DFT results

In experiments on BaO2 (I4/mmm), a = 3.815, c = 6.851 Å (tetragonal CaC2 type, 298 K). When tetragonal barium peroxide is calculated with r²SCANh, the lattice parameter a is 3.803 angstrom and the c lattice constant is 6.842 angstrom.
In experiments on Ge (Fd-3m), a = 5.66 Å (298 K). When diamond-cubic Ge (Fd-3m) is calculated with revPBE+D3, the lattice parameter a is 5.680 angstrom.